BeCd3O4 (space group Pmn21), Cu substituting for Cd (site 2 of 2), 1 in 12
functional: r2SCAN+D3(BJ)-ATM
net spin moment of the cell: 1 μB
largest spin moment on one atom: 0.661 μB

Pd$_{13}$Fe$_{3}$ (space group #38), Ag at the Pd position (site 3 of 7), 1-in-26 replacement
functional: HSEsol
remark: doubtful
net spin moment of the cell: 27.95 μB

Al$_{2}$ScN$_{3}$ (space group #156), neutral N monovacancy (site 6 of 6), simulation box of 48 atoms
functional: optB86b-vdW
remark: doubtful: the moment doesn't fit the electron count, so bands are partly filled on this k-mesh
net spin moment of the cell: 0.626 μB
largest spin moment on one atom: 0.045 μB

Ga$_{6}$P$_{2}$AsSb$_{3}$ (space group #156), neutral Ga monovacancy (next to 3 As and 1 Sb), simulation box of 36 atoms
functional: r2SCAN50
remark: doubtful
net spin moment of the cell: 1 μB

WZn$_{2}$CuO$_{6}$ (space group #1), neutral Zn monovacancy (5-fold site), simulation box of 30 atoms
functional: r2SCAN+rVV10
net spin moment of the cell: 1 μB
largest spin moment on one atom: 0.669 μB

Al$_{11}$Co (space group #164), Ga at the Co position, 1-in-4 replacement
functional: r²SCAN
remark: doubtful
net spin moment of the cell: 1.682 μB

SbVO$_{4}$ (space group #109), neutral O monovacancy (next to 2 Sb and 1 V), simulation box of 24 atoms
functional: r2SCAN+D3(BJ)
net spin moment of the cell: 6.001 μB
largest spin moment on one atom: 1.563 μB

K2NiF4-type Ca2SiO4 (space group I4/mmm), H substituting for O (next to 2 Si), 1 in 20
functional: r2SCAN+rVV10
net spin moment of the cell: 1 μB
largest spin moment on one atom: 0.106 μB

wurtzite indium(III) arsenide, Si at the As position, 6.25% Si-doped
functional: PBEsol
remark: doubtful
net spin moment of the cell: 0.208 μB
largest spin moment on one atom: 0.027 μB

SnGe4SiN8 (space group I-4), In substituting for Ge, 1 in 8
functional: rVV10
net spin moment of the cell: 0.998 μB
largest spin moment on one atom: 0.301 μB

SrLaAsSe (space group R3m), Bi substituting for Se, 1 in 7
functional: r²SCAN
remark: doubtful
net spin moment of the cell: 1 μB

KTeOF$_{3}$ (space group #4), neutral F monovacancy (site 1 of 3), simulation box of 24 atoms
functional: LDA
net spin moment of the cell: 1.001 μB
largest spin moment on one atom: 0.319 μB

HBiSe$_{2}$O$_{6}$, neutral Se monovacancy (site 1 of 2) in a sheet, simulation box of 30 atoms
functional: r²SCAN
net spin moment of the cell: 2 μB
largest spin moment on one atom: 0.655 μB

scheelite-type strontium molybdate, Ce at the Mo position, 1-in-4 replacement
functional: r²SCAN
net spin moment of the cell: 2 μB
largest spin moment on one atom: 0.391 μB

corundum-type indium(III) oxide, Au at the In position, 6.25% Au-doped
functional: r2SCAN+D4
net spin moment of the cell: 2 μB
largest spin moment on one atom: 0.890 μB

geikielite (MgTiO3) (space group R-3), Ga substituting for Ti, 1 in 8
functional: PBEsol
net spin moment of the cell: 1 μB
largest spin moment on one atom: 0.123 μB

SrB$_{2}$MnO$_{6}$ (space group #148), neutral B-on-Mn antisite defect, simulation box of 40 atoms
functional: SCAN+rVV10
net spin moment of the cell: 8 μB
largest spin moment on one atom: 2.740 μB

GdTl9Te6 (space group I4/m), Zn substituting for Tl (9-fold site), 1 in 18
functional: r²SCAN
remark: doubtful
net spin moment of the cell: 14.75 μB
largest spin moment on one atom: 7.067 μB

Al$_{6}$Cu$_{3}$NiCo$_{2}$ (space group #8), Pd at the Cu position (site 2 of 3), 1-in-9 replacement
functional: r²SCAN
remark: doubtful
net spin moment of the cell: 4.274 μB
largest spin moment on one atom: 1.006 μB

scheelite-type lutetium orthovanadate (space group #88), Cd at the vanadium position, 1-in-4 replacement
functional: PBEsol
net spin moment of the cell: 3 μB
largest spin moment on one atom: 0.527 μB

MoIn2SbO8 (space group Cmmm), neutral O vacancy (next to 1 In, 1 Mo and 1 Sb), 24-atom cell
functional: r²SCAN
remark: not the ground state; doubtful
net spin moment of the cell: 0.000 μB
largest spin moment on one atom: 0.574 μB

Al$_{2}$GaB$_{2}$N$_{5}$ (space group #44), Zn at the Ga position, 1-in-5 replacement
functional: PBEsol
remark: doubtful: the moment doesn't fit the electron count, so bands are partly filled on this k-mesh
net spin moment of the cell: 0.778 μB
largest spin moment on one atom: 0.168 μB

SnNiCu$_{2}$O$_{4}$ (space group #10), neutral O self-interstitial, simulation box of 32 atoms
functional: PBEsol
remark: doubtful: the moment doesn't fit the electron count, so bands are partly filled on this k-mesh
net spin moment of the cell: 9.473 μB
largest spin moment on one atom: 1.511 μB

V$_{2}$Co$_{2}$MgO$_{8}$ (space group #12), Sn at the vanadium position, 1-in-4 replacement
functional: HLE16
net spin moment of the cell: 13 μB
largest spin moment on one atom: 2.690 μB

BiYLi$_{2}$Te$_{4}$ (space group #10), Ti at the Bi position, 1-in-4 replacement
functional: LDA
net spin moment of the cell: 1 μB
largest spin moment on one atom: 0.958 μB

strontium thioaluminate (space group #66), Ge at the Al position, 1-in-12 replacement
functional: PBEsol
net spin moment of the cell: 0.999 μB
largest spin moment on one atom: 0.186 μB

SnCrO$_{2}$ (space group #194), Cu at the Cr position, 1-in-8 replacement
functional: HSE06
remark: doubtful: the run may have ended in a false, metastable or unconverged electronic or spin state
net spin moment of the cell: 20.03 μB

Mg6CdZnS8 (space group P4/mmm), As substituting for S (next to 6 Mg), 1 in 16
functional: vdW-DF2
remark: doubtful
net spin moment of the cell: 0.332 μB
largest spin moment on one atom: 0.095 μB

BaLi$_{2}$SiSSe$_{3}$ (space group #8), Br at the Se position (site 1 of 2), 1-in-12 replacement
functional: SOGGA
net spin moment of the cell: 0.997 μB
largest spin moment on one atom: 0.232 μB

Fe$_{3}$NbLi$_{4}$O$_{12}$ (space group #3), neutral Fe monovacancy (site 2 of 3), simulation box of 40 atoms
functional: r2SCAN+rVV10
remark: not the ground state
net spin moment of the cell: 20 μB
largest spin moment on one atom: 2.262 μB

HfO2 (space group Pca21), H substituting for O (4-fold site), 1 in 16
functional: r2SCAN+D3(BJ)
net spin moment of the cell: 1 μB
largest spin moment on one atom: 0.090 μB

CaB$_{2}$N$_{4}$H$_{16}$ (space group #12), Si at the B position, 1-in-6 replacement
functional: BEEF-vdW
net spin moment of the cell: 1 μB
largest spin moment on one atom: 0.087 μB